Formula	Symmetry	Method	Remark	Result	measured
tetragonal Fe5Si3	I4/mcm	DFT-r2SCAN	metallic, and in good metals electrons carry most of the heat	ratio of bulk modulus to shear modulus 1.73; longitudinal sound velocity 7.06 km s⁻¹; shear sound velocity 4.03 km s⁻¹; average sound speed v_avg 4.48 km s⁻¹; ΘD 594 K; minimum lattice thermal conductivity 1.7 W/(m K)	Fe5Si3 (P63/mcm): Debye temperature = 418 K
CrPd7Cu4	C2/m	DFT-r2SCAN	-	plasma frequency 2.67 eV; r.m.s. Fermi speed 2.53 ×10⁵ m/s; ρ0 × λ 21.1 ×10⁻¹⁶ Ω m²; minimum plasma frequency 2.35 eV; plasma frequency along the direction where it is highest 2.91 eV; ρλ product along the best axis 16.7 ×10⁻¹⁶ Ω m²	-
tetragonal MoPd12Ga3	P4/mmm	DFT-r2SCAN	-	Ga 4p orbital occupancy per atom 1.9; centroid of the occupied Ga 4p PDOS (EF = 0) -3.81 eV	-
monoclinic EuV2O6	C2/m	DFT-r2SCAN	-	volume dependence of the magnetic moment, ∂ln m/∂ln V -0.01; K 21.3 GPa	-
orthorhombic La3YSe6	Pnnm	r2SCAN+rVV10	-	density-of-states mass of conduction electrons 0.49 m₀; effective density of states at the conduction band edge at 300 K 8.5e+18 per cm³; energy distance from the lowest conduction band to the next 0.18 eV; effective mass (holes) 0.55 m₀; density of states effective mass of holes 0.61 m₀; Nv at 300 K 1.2e+19 per cm³	-
Rb2TlNpBr6	P21/c	r2SCAN+rVV10	-	dNN(Np–Br) 2.88 angstrom; dNN(Tl–Br) 3.22 angstrom; dNN(Rb–Br) 3.38 angstrom	-
Y4NSe2S	P2/m	DFT-r2SCAN	-	interband imaginary permittivity ε″ at 3 eV 3.3; interband imaginary permittivity ε″ at 5 eV 6.2	-
tetragonal CoCuGa2	P4/mmm	DFT-r2SCAN	-	interband imaginary permittivity ε″ at 3 eV 13; interband imaginary permittivity ε″ at 5 eV 12	-
monoclinic Cr3CoAs4	P2/m	DFT-r2SCAN	-	stiffness coefficient c11 163 GPa; stiffness coefficient c12 71.2 GPa; stiffness coefficient c13 81.0 GPa; stiffness coefficient c22 184 GPa; stiffness coefficient c23 83.2 GPa; stiffness coefficient c33 180 GPa	-
orthorhombic Mo2CoNi	Pmm2	r2SCAN + spin-orbit coupling	-	Co orbital magnetic moment (spin quantization axis along a) 0.054 μ_B; Ni orbital magnetic moment (spin quantization axis along a) 0.009 μ_B; orbital moment μL of Co for b-axis magnetisation 0.058 μ_B; orbital moment μL of Ni for b-axis magnetisation 0.004 μ_B	-
triclinic Li2Ba6Pb3(P4O13)2(P2O7)2	P-1	DFT-r2SCAN	-	Ba 5p orbital occupancy per atom 5.9; occupied Ba 5p band centre relative to the VBM -10.26 eV; Pb 6s orbital occupancy per atom 1.9; occupied Pb 6s band centre relative to the VBM -4.95 eV; Pb 6p orbital occupancy per atom 0.8; occupied Pb 6p band centre relative to the VBM -3.54 eV	-
hexagonal RuBr3 (ruthenium(III) bromide)	P63/mcm	r2SCAN+rVV10	-	stiffness coefficient c11 29.6 GPa; stiffness coefficient c12 9.2 GPa; stiffness coefficient c13 9.2 GPa; stiffness coefficient c33 90.1 GPa; stiffness coefficient c44 6.0 GPa	-
orthorhombic PaNH2	Pmmn	DFT-HSE06	-	theoretical band gap 0.8 eV	-
CsAgHBr3	C2/m	r2SCAN+rVV10	-	electron effective mass at 6° from the c axis 0.44 m₀; me*[010] 0.62 m₀; effective mass of conduction electrons along a direction inclined 6° to the reciprocal lattice vector a* 0.74 m₀	-
triclinic C14H15N3S	P-1	r2SCAN+rVV10	-	average Bader volume of C 10.1 Å^3; average Bader volume of H 6.2 Å^3; average Bader volume of N 13.6 Å^3; average Bader volume of S 31.8 Å^3	-
rhombohedral Rb2Pb(CO3)2	R-3m	DFT-r2SCAN	-	enthalpy of formation -1.7 eV/atom	-
V5WCr4	P4/mmm	DFT-r2SCAN	-	dNN(V–Cr) 2.55 angstrom; dNN(V–W) 2.63 angstrom	-
monoclinic MnNiAs6	C2/m	DFT-r2SCAN	-	partial DOS of Mn 3d states at EF per eV and Mn atom 1.00; partial DOS of Ni 3d states at EF per eV and Ni atom 0.50; partial DOS of As 4s states at EF per eV and As atom 0.051; partial DOS of As 4p states at EF per eV and As atom 0.24	-
monoclinic Ni5(TeO3)4Cl2	C2/c	r2SCAN+U+rVV10	-	Cl 3p orbital occupancy per atom 5.6; occupied Cl 3p band centre relative to the VBM -1.79 eV; O 2p orbital occupancy per atom 5.1; occupied O 2p band centre relative to the VBM -3.14 eV	-
orthorhombic YZrCo8B2	Cmmm	DFT-r2SCAN	-	density ρ 7.76 g/cm³	-
V2PtN	P63/mmc	DFT-r2SCAN	-	interband imaginary permittivity ε″ at 3 eV 16; interband imaginary permittivity ε″ at 5 eV 9.7	-
monoclinic KCd2MoF8	P2/m	DFT-HSE06	-	theoretical minimum direct energy gap 2.97 eV	-
monoclinic SrMo3O6(PO4)2	P21/m	r2SCAN+U	-	avg. Bader charge (Sr) 1.73 e; avg. Bader charge (Mo) 2.74 e; avg. Bader charge (P) 3.90 e; avg. Bader charge (O) -1.27 e	-
La2Pd3PtSb4	P-4m2	DFT-r2SCAN	-	La 5d orbital occupancy per atom 2.1; centroid of the occupied La 5d PDOS (EF = 0) -2.53 eV; La 4f orbital occupancy per atom 0.2; centroid of the occupied La 4f PDOS (EF = 0) -1.76 eV; Pd 4d orbital occupancy per atom 9.3; centroid of the occupied Pd 4d PDOS (EF = 0) -3.63 eV	-